inward F diffusion at the ε-TaN(101̄1) surface with N termination, the most weakly bound atom of an adsorbed layer of 4.8 F atoms/nm² (4 per cell), with the others left on the surface, from its most stable site up to 2.15 Å deep to that 2.15 to 4.3 Å deep by BEEF-vdW on rescaled rev-vdW-DF2 geometries (remark: not checked against measurements; metastable, as a structure with a displaced host atom lies lower; the saddle leads to a state with a displaced host atom; not the effective barrier, as the route passes a lower minimum that would trap the atom) => energy of the saddle point relative to the starting site (without zero-point energy) 0.57 eV